Simulation summary

Formula	Case	Functional	Remark	Result
bare α-Al2O3(0001)	surface O atom (bonded to 2 Al, and to C of the adsorbate; 0.2 Å above the adsorbate-free surface's top heavy atom) beside intact adsorbed CF3COOH, coverage 0.73 per nm²	r²SCAN+rVV10	at best metastable, as a reacted form is lower; a bond of the surface opens	shortest bond length O-Al 1.87 Å; longest bond length O-Al 1.90 Å; bond length O-C (to the adsorbate) 1.53 Å
4H-SiC(0001), with one OH on each top Si atom	MoF6 adsorbed, 0.98 nm² cell, gas at 10 Pa	transition-state theory on rev-vdW-DF2//r²SCAN+rVV10	not checked against measurements; an electron probably moves on adsorption; on the hexagonally stacked one of this polytype's two terraces	log10 of the equilibrium fractional coverage by the intact molecule, ignoring reactions (250 °C) -9.1
polar o-HfO2 with 12.5% of the cations replaced by Sn	0 GPa, Hf28Sn4O64 quasirandom supercell, single configuration	r²SCAN+rVV10	not checked against measurements	mean optical permittivity 4.71
amorphous HfO2 between TiN(001) electrodes	Hf atom (bonded to 7 O at 2.05 to 2.81 Å and 1 N at 2.82 Å; bonded to the added O; 2.8 Å into the amorphous HfO2 from the electrode's outer plane) at interstitial O (1.7 Å into the amorphous HfO2 from the electrode's outer plane) in a stack	r²SCAN ΔSCF	atoms' shifts narrowly missed their lab check; one small model of the interface; the stack has a lower, rebuilt form; includes a wider rearrangement of the stack; atoms move off their sites; a final state screened by an electron from the metal, up to 1 eV under the poorly screened one; the oxide's binding energies are probably too high	difference of the Hf 4f binding energy from that of gaseous HfF4 (the solid's counted from the Fermi level, and the gas's from the vacuum level) -7.99 eV
EtSH adsorbed on hydroxylated wurtzite ZnO(10-10), with 3.0 terminal OH, 3.0 bridging OH and 3.0 H2O per nm²	coverage 0.75 per nm², reacted: split into C2H5S (on Zn) and OH2 (with OH from the surface, unbound), 1 S-H bond opened	HSE06-D3//r²SCAN+rVV10	not checked against measurements; other products may be lower	reactive adsorption energy from the gas (negative if exothermic) -1.00 eV
polar Pca2₁ phase of HfO2 with 3.12 cat.% Si and 3.12 cat.% Ti	0 GPa, Hf30SiTiO64 quasirandom supercell, single configuration	PBEsol	not checked against measurements	mean optical permittivity 5.17
adsorbate-free Cu(111)	O atom (bonded to C, and to Cu of the surface) of intact adsorbed MeCHO, θ = 1.14 nm⁻²	r²SCAN on r²SCAN+rVV10 geometries	-	Bader charge of O (ground state) -1.16 e; Bader charge of O (with the core hole, counting its charge) -0.77 e; adsorbate's gain of Bader electrons with the core hole (which overstates the charge transfer) 0.86
Si-I	Sn(Si)-Zn(Si) associate, charge -1, spin 1/2, about C3v symmetry, nucleus: Si with 4 Si at 2.35 to 2.36 Å, 5.89 Å from the atom with the most spin, mean of 3 alike	PBEsol on HSE06 geometries	the isotropic part lacks core polarization	isotropic ²⁹Si hyperfine coupling a -16.2 MHz; axial ²⁹Si hyperfine coupling b (A∥ = a + 2b) -3.89 MHz
amorphous Ga2O3 (a-Ga2O3)	O atom (bonded to 3 Ga; 2.32 Å from the defect) at an O vacancy holding two H (charge 0; as two H on metals; the missing O was bonded to 3 Ga; nearest metals Ga at 1.7 Å, Ga at 1.9 Å, Ga at 2.1 Å, Ga at 2.9 Å and Ga at 3.2 Å)	HSE06 on r²SCAN geometries	such values missed their lab check; a learned potential made the glass	quadrupole coupling C_Q of ¹⁷O 5.79 MHz
amorphous InGaZnO4 with 6.9×10¹⁴ OH/cm²	reaction O-H* + Ru(tmm)(CO)3 → O-Ru(CO)3(tmm·H)* (Ru(tmm)(CO)3 = tricarbonyl(trimethylenemethane)ruthenium) at a full inhibitor layer of (dimethylamino)trimethylsilane (bound by SiMe3(NMe2) + H* → SiC3H9* + C2H7N; 3.4 per nm²), lateral cell area 1.16 nm², under 10 Pa of gas	transition-state theory on optB88-vdW//r²SCAN+rVV10	not checked against measurements; a surface atom is drawn up, over an unknown barrier; from a constrained structure, not a true saddle; one patch of a glass that a learned potential made; the slab has a lower form; with estimated vibrations	Arrhenius activation energy of the reaction from the adsorbed state (250 °C) 3.20 eV; log10 of the rate constant of the reaction from the adsorbed state in s⁻¹ (250 °C) -18.0; log10 of the reaction probability per collision (250 °C) -31.2
SiCl2* → SiCl* + Cl* on W(110)	-	harmonic transition-state theory on r²SCAN+rVV10//rev-vdW-DF2	the same calculation in rev-vdW-DF2 missed its lab check on barriers; further bonds break past the saddle	log10 of the forward rate constant in s⁻¹ (200 °C) 12.1; log10 of the forward rate constant in s⁻¹ (300 °C) 12.2; log10 of the forward rate constant in s⁻¹ (400 °C) 12.3; log10 of the backward rate constant in s⁻¹ (300 °C, per site at unit coverages) -0.8; log10 of the reaction probability per collision from the gas (300 °C) 0.0
Al(CH3)2 adsorbed on the CH-precovered (6.4 nm⁻²), Al/Ni-terminated NiAl(110) surface	lateral cell area: 0.94 nm²	r²SCAN+rVV10//rev-vdW-DF2	the same calculation in rev-vdW-DF2 missed its lab check on clean surfaces; the layer has a lower arrangement that the search missed	formation energy (against Al(s), CH4(g) and H2(g)) -0.04 eV; change in adsorption energy from the clean surface (positive if weaker) -0.22 eV
oxygen vacancy near the a-Al2O3/β-Ga2O3(-201) interface	1.4 Å into the amorphous Al2O3 from interface 1, total charge +1, reaction: H in the O vacancy → the vacancy + H on a nearby anion	HSE06 + transition-state theory with a kT/h prefactor	one path at one site in one model; the products have a lower arrangement; not checked against measurements	log10 of the zero-point-corrected reverse rate per second (at 125 °C) 3.2; log10 of the zero-point-corrected reverse rate per second (at 400 °C) 7.4
amorphous multicomponent oxide with In, Ga and Zn cations in a mole ratio of 5:1:6	O atom (bonded to 2 In and 2 Zn; 2.90 Å from the defect) at interstitial H (charge +1; as a hydroxyl; nearest metals Zn at 2.3 Å, Zn at 2.5 Å, In at 2.5 Å, In at 2.7 Å and In at 2.9 Å)	HSE06 on r²SCAN geometries	such values missed their lab check; a learned potential made the glass	quadrupole coupling C_Q of ¹⁷O 2.24 MHz
gas-phase reaction TiCl(OMe)3 → TiCl(OMe)2 + OMe	-	PBE0-D3(BJ)	-	Ti-O distance to the leaving ligand in the reactant 1.768 Å; total Wiberg-Mayer bond order to the leaving ligand 1.04; relaxed force constant of the bond that breaks 383 N/m; Bader charge on the leaving ligand in the reactant -0.54 e; electronic dissociation energy to unrelaxed fragments 441 kJ/mol
gaseous GaMe(NH3)	name: ammine(methyl)gallium	CCSD(T)//ωB97X-D3(BJ)	not checked against measurements	vertical ionization energy 7.08 eV; adiabatic ionization energy 6.72 eV